Computed values

## ordered Sc0.5In0.5N (P-4m2), neutral In_{Sc} center, vs. pure elements, 32 atoms/cell
r2SCAN results
formation energy E_f: 3.57 eV

## BaSrMgTaO6 (F-43m), neutral V_{O} center, vs. pure elements, 40 atoms/cell
TM results
remark: doubtful: it includes the strain energy of another functional's geometry
formation energy E_f: 0.36 eV

## RbMg4Bi3 (P4/mmm), neutral Mg_{i} center, vs. pure elements, 32 atoms/cell
PET-OMAD-S (machine-learned potential) results
formation energy E_f: 0.61 eV

## HfZr5N3 (Cmmm), neutral V_{Hf} center, vs. pure elements, 36 atoms/cell
PBEsol results
formation energy E_f: 4.21 eV

## Sr2RuAlO6 (Fm-3m), neutral Sr vacancy, 40-atom cell, from the pure elements
revTPSS results
remark: not the ground state; doubtful: it includes the strain energy of another functional's geometry
formation energy E_f: 7.49 eV

## SrMg2In6 (Immm), neutral In vacancy (5-fold site), 36-atom cell, from the pure elements
HSE06 results
remark: doubtful: it includes the strain energy of another functional's geometry
formation energy E_f: 0.69 eV

## PbHgZn2Te4 (Pmm2), neutral V_{Zn} center, vs. pure elements, 32 atoms/cell
SevenNet-l3i5+D3(BJ) (machine-learned potential) results
formation energy E_f: 0.65 eV

## PdAu3 (Pmm2), neutral O_{i} center, gold-rich, 32 atoms/cell
r2SCAN results
formation energy E_f: 1.48 eV

## Ta3Pd2 (I4/mmm), neutral Ta vacancy (next to 5 Pd and 9 Ta), 25-atom cell, Pd-rich
r²SCAN-L results
remark: doubtful: it includes the strain energy of another functional's geometry
formation energy E_f: 2.24 eV

## La2ZrRh4Sb3 (P-4m2), neutral Sb_{i} center, vs. pure elements, 30 atoms/cell
PBEsol results
formation energy E_f: 2.70 eV

## Sn3Ge3Se5Te (P1), neutral V_{Sn} center (next to 5 Se and 1 Te), vs. pure elements, 36 atoms/cell
HSE06 results
remark: doubtful: it includes the strain energy of another functional's geometry
formation energy E_f: 0.92 eV

## WAl3 (C2/m), neutral H interstitial, 32-atom cell, W-rich
r²SCAN+D3(BJ)-ATM+SOC results
remark: doubtful: it includes the strain energy of another functional's geometry
formation energy E_f: 0.51 eV